Calculated properties

Calculations on zinc blende ZnO co-doped with 16.7% Na and 16.7% B on the cation sites (stress-free, one quasi-random Zn32Na8B8O48 cell) with r²SCAN+rVV10 yield an effective coordination of Zn atoms of 3.8, a mean Zn bond length of 1.960 angstrom, an effective coordination of B atoms of 3.3, a mean B bond length of 1.430 angstrom, an effective coordination of Na atoms of 3.8 and a mean Na bond length of 2.193 angstrom.

Calculations on AlH2Cp adsorbed on Al/Ru-terminated RuAl(110) with optB88-vdW//rev-vdW-DF2 (remark: the same calculation in rev-vdW-DF2 missed its lab check; an adsorbate's ring lies on the surface, and has nearly left its metal) yield a formation energy (against AlH2Cp(g)) of -4.02 eV and a formation energy referenced to solid Al and gas-phase CH<sub>4</sub> and H<sub>2</sub> of 2.38 eV.

With PBEsol on rescaled r²SCAN geometries, we obtain for a self-supporting film (orientation (100), thickness 0.85 nm) of Mo<sub>2</sub>N in I4<sub>1</sub>/amd (4 atomic layers) (remark: not checked against measurements) a per-atom excess energy E<sub>exc</sub> vs. bulk (0 K) of 0.382 eV atom⁻¹ and an energy relative to bulk, normalised to the nominal surface area (T = 0 K) of 2.20 J m-2.

With r2SCAN, we obtain for a Ga atom (bonded to 4 O; 2.55 Å from the defect) at interstitial H (charge -1; as H on metal; nearest metals Ga at 1.5 Å, Ga at 2.6 Å, Zn at 2.9 Å, Zn at 3.0 Å and Ga at 3.1 Å) in non-crystalline Ga-Zn oxide of metal composition Ga:Zn = 1:2 (remark: such values missed their lab check; a learned potential made the glass; usually not the lowest form at this charge; includes a lasting rearrangement of the glass) a nuclear quadrupole coupling constant C_Q of ⁷¹Ga of 8.0 MHz and an electric-field-gradient (EFG) asymmetry η of 0.86.

With r2SCAN, we obtain for Ba on Hf's site next to Ta on Hf's site in monoclinic HfO2 in P21/c (net spin 0 μB at charge -1 and 1 μB at charge -2) (remark: this method missed its lab check) a (1−/2−) thermodynamic transition level above the valence band edge of 4.23 eV and a (1−/2−) thermodynamic transition level below the conduction band edge of 0.36 eV.

Calculations on the band of the rock of CH3 bonded to N (mixed with the antisymmetric deformation of CH3 bonded to N; the highest in wavenumber of 3 such; one mode per cell) at the reacting site after the step SiMe3(NMe2) → SiMe3* + NMe2* on clean Si(100)-p(2×2) with buckled dimers (1.2 nm² cell) with PBEsol (remark: not checked against measurements; the product may have lower forms) yield an IR intensity per cell with the field normal to the surface of 6.1 km/mol.

Calculations on a K<sub>Al</sub> center in ordered Sc<sub>0.125</sub>Al<sub>0.875</sub>N in Cm (an ordered alloy, on the 2a site with 4 N neighbours at a mean 1.91 Å) with r²SCAN with HSE06 band edges + a polaron self-interaction correction (remark: a lower state may be missing; the host's gap may be too narrow) yield a (1−/2−) thermodynamic transition level above the valence band edge of 2.46 eV and a (1−/2−) thermodynamic transition level below the conduction band edge of 2.88 eV.

With LAK on r²SCAN geometries, we obtain for an In atom (bonded to 6 O; 3.98 Å from the defect) at an O vacancy with two H 4.0 and 5.8 Å away (charge +2; as one H on metal and a hydroxyl; the missing O was bonded to 3 Ga; the metals nearest to the vacant site are Ga at 2.1 Å, Ga at 2.2 Å, Ga at 2.6 Å, Ga at 2.8 Å and Ga at 3.0 Å) in non-crystalline In-Ga oxide of metal composition In:Ga = 1:5 (remark: such values missed their lab check, which had only other elements; a learned potential made the glass; includes a lasting rearrangement of the glass; the sign means little, as η is near 1) a ¹¹⁵In nuclear quadrupole coupling constant (C_Q) of -160 MHz.

Calculations on one impact of a neutral 15 eV Ar atom on clean amorphous InGaZnO<sub>4</sub> surface (incident along the normal, aimed at a point 0.1 Å from the middle of the widest gap between the top atoms, on a line that passes 1.13 Å from O 1.8 Å below the top and 1.83 Å from Zn 2.4 Å below the top, slab at 0 K, depths below the host's highest atom, negative above it) with r²SCAN molecular dynamics (remark: the total energy wasn't well conserved; one trajectory, not a mean; a learned potential made the glass) yield a projectile kinetic energy E<sub>k</sub> at time 1.3 fs of 15.02 eV, a projectile kinetic energy E<sub>k</sub> at time 8.9 fs of 14.88 eV, a projectile kinetic energy E<sub>k</sub> at time 16.7 fs of 13.72 eV, a projectile kinetic energy E<sub>k</sub> at time 25.1 fs of 9.92 eV, a projectile kinetic energy E<sub>k</sub> at time 34.9 fs of 7.31 eV and a projectile kinetic energy E<sub>k</sub> at time 46.1 fs of 5.97 eV.

Calculations on Si-substituted Hf<sub>0.25</sub>Zr<sub>0.75</sub>O<sub>2</sub> with the tetragonal P42/nmc structure and an Si cation fraction of 6.25% (stress-free, one quasi-random Zr23Hf7Si2O64 cell) with PBEsol (remark: not checked against measurements) yield a shortest pseudocubic lattice parameter of 5.043 angstrom, a second-longest pseudocubic lattice parameter of 5.056 angstrom and a pseudocubic long-axis length of 5.189 angstrom.

Calculations on an individual N atom on the (100) surface of Ir with transition-state theory on r²SCAN+rVV10 (remark: this method missed its lab check on barriers) yield a single-path hopping rate in the most favorable direction at 25 °C of 4.8e+08 s⁻¹, a single-path hopping rate in the most favorable direction at 100 °C of 2.9e+09 s⁻¹, a single-path hopping rate in the most favorable direction at 250 °C of 2.1e+10 s⁻¹ and a single-path hopping rate in the most favorable direction at 400 °C of 6.5e+10 s⁻¹.

Calculations on antipolar orthorhombic Pbca HfO<sub>2</sub> with an yttrium cation fraction of 6.25% and a compensating oxygen-vacancy concentration of 1.56% of O sites (clamped to the polar phase's (001) plane at +1% biaxial strain, in its own lowest orientation, one quasi-random Hf30Y2O63 cell) with PBEsol (remark: not checked against measurements) yield a shortest pseudocubic lattice parameter of 4.989 angstrom, a second-longest pseudocubic lattice parameter of 5.083 angstrom and a pseudocubic long-axis length of 5.293 angstrom.